According to r²SCAN on HSE06 geometries, the Cuᵢ-Sn_Si associate in diamond cubic Si [Fd-3m] (charge 0, spin 1/2, about C2v symmetry, nucleus: Si with 4 Si at 2.34 to 2.36 Å, 4.77 Å from the atom with the most spin, mean of 2 alike) (remark: probably depends on the cell's size; the isotropic part lacks core polarization) has an isotropic ²⁹Si hyperfine coupling a of -51.8 MHz and an axial ²⁹Si hyperfine coupling b (A∥ = a + 2b) of -1.64 MHz.
According to hybrid DFT (HSE06), P on Si's site next to vanadium (V, which isn't a vacancy) on Si's site in 4H-SiC [P63mc] (4H polytype, charge 0, spin 1, on the quasi-cubic site of Si and the quasi-cubic site of Si, about C1 symmetry, nucleus: Si with 4 C at 1.84 to 1.90 Å, 3.09 Å from the atom with the most spin, mean of 2 alike) (remark: the isotropic part lacks core polarization) has an isotropic ²⁹Si hyperfine coupling a of -16.4 MHz and an axial ²⁹Si hyperfine coupling b (A∥ = a + 2b) of -0.97 MHz.
According to r²SCAN on HSE06 geometries, vanadium (V, which isn't a vacancy) on Hf's site in HfSiO4 [I41/amd] (charge -1, spin 1, about Cs symmetry, nucleus: Si with 4 O at 1.62 to 1.63 Å, 2.85 Å from the atom with the most spin) (remark: the isotropic part lacks core polarization) has an isotropic ²⁹Si hyperfine coupling a of -1.03 MHz and an axial ²⁹Si hyperfine coupling b (A∥ = a + 2b) of -0.67 MHz.
At the r²SCAN on HSE06 geometries level, the Oᵢ-Hf_Si associate in beta-Si₃N₄ (charge -1, spin 1/2, about C1 symmetry, nucleus: Si with 4 N at 1.76 to 1.85 Å and 1 O at 1.79 Å, 1.79 Å from the atom with the most spin) (remark: this charge is never the stable one; the isotropic part lacks core polarization) shows an isotropic ²⁹Si hyperfine coupling a of 24.7 MHz and an axial ²⁹Si hyperfine coupling b (A∥ = a + 2b) of -1.09 MHz.
According to PBEsol on HSE06 geometries, Ta on Si's site in zinc-blende SiGe [F-43m] (an ordered alloy, charge 0, spin 1/2, about D2d symmetry, nucleus: Si with 4 Ge at 2.40 Å, 3.95 Å from the atom with the most spin, mean of 4 alike) (remark: the isotropic part lacks core polarization) has an isotropic ²⁹Si hyperfine coupling a of -0.83 MHz and an axial ²⁹Si hyperfine coupling b (A∥ = a + 2b) of 0.33 MHz.